First-principles data

## thermal ALD of Ru on Ru(0001) from Ru(dmpd)2, then O2, doses: 10 Pa for 2 s then 100 Pa for 10 s, with 5 s purges, dmpd: 2,4-dimethylpentadienyl
a mean-field microkinetic model on rev-vdW-DF2 (worse than guessing on published processes) results
remark: this model missed its lab check; the model has no sink for the precursor's carbon, so any that stays limits growth; rests on which adsorbates are assumed to crowd each other; the precursor may go on decomposing, so the real window may end far lower; the film may be impure
lower limit of the ALD temperature window (scanned from 50 to 400 °C): 275 °C

## [RhCl(CO)₂]2 + H₂O₂ thermal ALD of Rh on an Rh(111) substrate, doses: 10 Pa for 2 s then 100 Pa for 10 s, with 5 s purges
a mean-field microkinetic model on r2SCAN+rVV10//rev-vdW-DF2 (worse than guessing on published processes) results
remark: this model missed its lab check; the model has no sink for the precursor's carbon, so any that stays limits growth; the slab's lower magnetic state isn't used; near this end, growth may be false, as it's under a layer whose volatility is assumed
lower limit of the ALD temperature window (scanned from 50 to 400 °C): 175 °C